DFT results

## 4H-carborundum (space group P6$_3$mc), Sc at the Si position neighboring F at an interstitial site, 4H, q = -2, Si site (4 × C at 1.88–1.89 Å)
r2SCAN results
Bader charge of Si (mean over 2 atoms 3.1 Å from the defect's centre): 2.74 e
Bader charge of C (mean over 2 atoms 3.3 Å from the defect's centre): -2.71 e
Bader charge of Si (mean over 2 atoms 3.4 Å from the defect's centre): 2.76 e

## monoclinic hafnium dioxide, Al at the Hf position neighboring an O-site vacancy, O site surrounded by 3 Hf atoms averaging 2.08 Å away, m$_{tot}$(q = +1) = 0 μB, m$_{tot}$(q = 0) = 1 μB
r2SCAN results
remark: such energies were too low in their lab check
vertical photoionization energy (electron release from charge 0): 2.24 eV

## an O vacancy near the interface of HfO2/SiO2 on Si(110), 1.5 Å into the amorphous HfO2 from interface 2, the first interface of SiO2 with HfO2, total charge +1, reaction: H in the O vacancy → the vacancy + H on a nearby anion
r2SCAN results
remark: one path at one site in one model; only H's modes are counted; not checked against measurements
zero-point correction to the forward barrier (with hydrogen): -0.073 eV
zero-point correction to the forward barrier (with deuterium): -0.052 eV
zero-point correction to the reverse barrier (with hydrogen): -0.143 eV
zero-point correction to the reverse barrier (with deuterium): -0.101 eV
zero-point correction to the reaction energy (with hydrogen): 0.070 eV
zero-point correction to the reaction energy (with deuterium): 0.049 eV

## HF$_2$⁻-induced Si–Si cleavage of Si(SiH$_3$)F$_2$-SiH$_3$ in water (cluster model for Si), 2 additional explicit water molecules, 1 M etchant, associative mechanism
PBE0-D3(BJ)/SMD//B3LYP-D4 results
remark: this method missed its lab check; in ωB97M-V/SMD it lies below a neighboring minimum, so is no barrier from that side
Gibbs energy of the first transition state relative to the separated reactants (Si-F forms, 25 °C): 27.4 kJ/mol
Gibbs energy of the third transition state relative to the separated reactants (Si-O forms and 3 H transfers, 25 °C): 57.8 kJ/mol

## polar o-HfO$_2$ co-doped on the cation sublattice with Ba (6.25%) and Ta (12.5%), zero stress, single Hf$_{26}$Ta$_4$Ba$_2$O$_{64}$ SQS, single domain, axis 1 ∥ long axis, axis 3 ∥ P (fluorite reference)
HSE06 results
remark: not checked against measurements
elastic constant C11: 254 GPa
elastic constant C22: 351 GPa
elastic constant C33: 327 GPa
elastic constant C23: 103 GPa
elastic constant C13: 58 GPa
elastic constant C12: 95 GPa

## Al vacancy in the near-interface region of SiO$_2$ on polar-face Al$_{0.25}$Ga$_{0.75}$N, 0.6 Å into the Al0.25Ga0.75N from interface 1, the metal face, (0001), of Al0.25Ga0.75N against SiO2, at a site bonded to 3 N + 1 O, Fermi level at the VBM of Al0.25Ga0.75N, against fcc Al
HISS results
remark: one site in one model; the defect moves or rebonds away from this site; includes a wider rearrangement of the stack; not converged with the cell's size; a hybrid's energy for a metal is a doubtful reference; not checked against measurements
formation energy (charge +3): 2.20 eV

## hydroxylated hexagonal La$_2$O$_3$(0001) (10.0 OH/nm²), surface O atom (bonded to H and 2 La, and to Ti of the adsorbate; level with the adsorbate-free surface's top heavy atom; one of 2 alike) beside the adsorbed product of the step O-H* + TiCl4 → O-TiCl3* + HCl, surface concentration Γ = 0.83 nm⁻²
PBEsol ΔSCF on r2SCAN+rVV10 geometries results
remark: its lab check passed, but had no case like this; one of several forms of this termination; the surface is metastable, as it has a lower form; the substrate's O line converged slowly; the product may have lower forms; a little less sure, as it converged slowly
core-level O 1s binding-energy shift (relative to the substrate's own line): 2.37 eV

## bare Cu(111), band of the bend of CH bonded to two C and Cu (mixed with the C-C stretch of CH bonded to two C and Cu; the 4th highest in wavenumber of 8 such; 2 modes per cell) at the reacting site after the step RuCp2 → Ru(C5H5)* + C5H5*, 0.9 nm² cell
r2SCAN+rVV10 results
remark: the product may have lower forms
share of the named motion in the band: 34 %

## breaking of the Si-O bond of Si(OH)$_3$-OH by the OH⁻ anion in aqueous medium, 6 additional explicit water molecules, 1 M etchant, associative mechanism
r2SCAN-D4/SMD//B3LYP-D4 results
remark: this method missed its lab check
Gibbs energy barrier at 25 °C (largest rise from the reactants or any minimum reached first): 58.5 kJ/mol
log10 of the Eyring rate per bond in s⁻¹ (25 °C, 1 mol/L of etchant): 2.5

## amorphous In-Zn oxide (In:Zn = 1:2), O atom (bonded to 2 In and 2 Zn; to 3 In and 2 Zn without the defect; 3.37 Å from the defect) at an O vacancy with two H 4.3 Å away (charge 0; as two H on metals; the missing O was bonded to 4 In; the metals nearest to the vacant site are In at 2.2 Å, In at 2.7 Å, In at 2.7 Å, In at 2.9 Å and Zn at 3.0 Å)
r2SCAN results
remark: not checked against measurements; a learned potential made the glass; includes a lasting rearrangement of the glass; with the core hole its sign may differ
initial-state O 1s binding-energy shift (relative to its element's mean in the defect-free film): 0.03 eV
initial-state O 1s binding-energy shift (relative to the same atom without the defect): -0.22 eV

## zinc-blende gallium monoarsenide, Mn at the Ga position, charge -1, spin 5/2, about Td symmetry, nucleus: Ga with 4 As at 2.45 to 2.46 Å, 6.93 Å from the atom with the most spin, mean of 12 alike
HSE06 results
net spin on the atom (in its Voronoi cell): 0.000 electrons

## product complex of the gas-phase ligand exchange Ti(N(CH3)2)2Cl2 + SiH2Cl2 → Ti(N(CH3)2)Cl3 + SiH2ClN(CH3)2, total electron spin 0
ωB97X-D3(BJ) results
Si-N distance (bond that the reaction forms): 1.78 Å
Si-N Mayer bond order (bond that the reaction forms): 0.91

## amorphous InZnO_x (In/Zn = 5/1), O atom (bonded to 3 In and 1 Zn; 2.53 Å from the defect) at interstitial H (charge -1; as H on metal; nearest metals In at 1.9 Å, In at 2.0 Å, Zn at 2.7 Å, In at 2.9 Å and In at 3.5 Å)
r2SCAN results
remark: such values missed their lab check; a learned potential made the glass; usually not the lowest form at this charge; includes a lasting rearrangement of the glass
quadrupole coupling C_Q of ¹⁷O: -2.07 MHz
field-gradient asymmetry η: 0.67

## Zn2SnO4 (space group P4122), B on O's site, on the 8d site with 2 Zn + 2 Sn neighbours at a mean 2.11 Å
HSE06 results
remark: this charge state isn't settled
distance from the B atom to its nearest neighbour, O (charge +5): 1.38 Å
displacement of the B atom from the lattice site (charge +5): 1.97 Å
distance from the B atom to its nearest neighbour, O (charge +3): 1.36 Å
displacement of the B atom from the lattice site (charge +3): 2.61 Å

## amorphous MgSiO3, one N2 molecule, at one cell's bottleneck, in a ring of 3 Mg, 3 Si and 6 O atoms, centred 1.32 Å from the nearest atom of the undisturbed glass, closest contact N to Mg 2.33 Å
rev-vdW-DF2 on r2SCAN+rVV10 geometries results
remark: not checked against measurements; a learned potential made the glass; bonds of the glass change; a lower path may be missing; the top is approximate, as no saddle converged
barrier to permeation (highest point of the easiest path through the glass, relative to the free gas): 3.45 eV
barrier to diffusion (highest point of the easiest path through the glass, relative to the lowest site): 3.30 eV

## wurtzite gallium mononitride (space group P6$_3$mc), O at the N position neighboring Sn at the Ga position, charge 0, Cs symmetry, atom: the defect's O, with 3 Ga as neighbours
r2SCAN results
single-atom (Einstein) wavenumber (stiffest axis, with all other atoms held): 575 cm-1
single-atom (Einstein) wavenumber (middle axis, with all other atoms held): 560 cm-1
single-atom (Einstein) wavenumber (softest axis, with all other atoms held): 326 cm-1